Computed values

| compound | symmetry | method | energy of formation [eV per atom] |
|---|---|---|---|
| Lu3MgAs3Te | P-3m1 | r²SCAN+rVV10 | -1.37 |